## Mg + Ga system (two neutral atoms in free space), lowest electronic state found, relative to the separate atoms
scalar-relativistic MP2 results
remark: not checked against measurements
pair interaction energy at an interatomic distance of 1.8 Å: 3.721 eV
pair interaction energy at an interatomic distance of 2 Å: 1.739 eV
pair interaction energy at an interatomic distance of 2.2 Å: 0.583 eV
pair interaction energy at an interatomic distance of 2.4 Å: 0.019 eV
pair interaction energy at an interatomic distance of 2.6 Å: -0.210 eV

## H + Ba system (two neutral atoms in free space), lowest electronic state found, spin-unrestricted
scalar-relativistic r2SCAN results
excess of α over β electrons at an interatomic distance of 1.1 Å: 1
excess of α over β electrons at an interatomic distance of 1.2 Å: 1
excess of α over β electrons at an interatomic distance of 1.3 Å: 1
excess of α over β electrons at an interatomic distance of 1.4 Å: 1
excess of α over β electrons at an interatomic distance of 1.5 Å: 1
excess of α over β electrons at an interatomic distance of 1.6 Å: 1

## Σ9 (111)/(-1-15)[1-10] asymmetric tilt grain boundary in diamond-cubic Ge
HSE06 results
remark: not checked against measurements
work of separation (W_sep): 1.72 J/m2

## 2×1-reconstructed Si(100) with each dimer atom terminated by one H, reaction Si-H* + SiMe3Cl → Si-Cl* + SiHMe3 (ligand's swap with surface hydrogen), 1.18 nm² cell
ωB97M-V//r2SCAN+rVV10 with a CCSD(T) cluster correction results
remark: not checked against measurements
ΔE_ads before reaction (negative if bound): -0.38 eV
ΔE_rxn from the separated reactants to the separated products: 0.22 eV
energy change from separated reactants to products still adsorbed on the surface: -0.13 eV
desorption energy of the volatile product: 0.35 eV

## Ni vacancy in amorphous Ni55W45, mean over sites
RPBE on r2SCAN geometries results
remark: not checked against measurements; a learned potential made the glass; sites were chosen for an easy hop of the host's atom
energy of formation with respect to bulk Ni: 1.34 eV

## P21/c ZrO2 with 6.25% of the cations replaced by Mg, charge-balanced by O vacancies at 3.12% site concentration, stress-free, one quasi-random Zr30Mg2O62 cell
PBEsol results
average low-frequency dielectric constant at constant strain: 19.6
smallest principal static relative permittivity, strain-clamped: 16.9
intermediate principal clamped static permittivity ε^S: 20.4
highest principal static k value at fixed strain: 21.5

## Cu(111) (clean surface), reaction [C4H9S]* + Zr(NMe2)4 → NMe2* + [C4H9S]Zr(NMe2)3 (Zr(NMe2)4 = tetrakis(dimethylamido)zirconium) at a full inhibitor layer of butanethiol (bound by BuSH → C4H9S* + ½ H2; 6.1 per nm²), less one molecule per cell,, 1.48 nm² cell
r2SCAN+rVV10 results
remark: not checked against measurements; a higher saddle may lie on the way; a surface atom is drawn up, over an unknown barrier; an inhibitor lifts off the surface, over an unknown barrier; from a constrained structure, not a true saddle; the true top may be higher
saddle-point energy relative to the isolated reactants: 2.43 eV
ETS − EIS, with the adsorbed state as initial state (IS): 3.12 eV

## ZrO2:(Gd,Nb) in the polar Pca2₁ phase, on 6.25% and 6.25% of cation sites respectively, stress-free, one quasi-random Zr28Gd2Nb2O64 cell
LDA results
remark: not checked against measurements
direction-averaged optical permittivity: 5.56